Calculated properties

Task: estimate the WC result for ZrTaCo2Ni2 (space group Imm2) (remark: doubtful: it includes the strain energy of another functional's geometry).
Answer: energy relative to the composition-weighted average of ZrTaCo4 and ZrTaNi4 in their F-43m forms -3.495 meV/atom

Q: What does r2SCAN give for ZrTaCoNi3 (space group R3m)?
A: The energy relative to the composition-weighted average of ZrTaCo4 and ZrTaNi4 in their F-43m forms is 5.097 meV/atom.

Task: estimate the LDA result for ZrTaCo3Ni (space group R3m) (remark: doubtful: it includes the strain energy of another functional's geometry).
Answer: energy relative to the composition-weighted average of ZrTaCo4 and ZrTaNi4 in their F-43m forms 1.259 meV/atom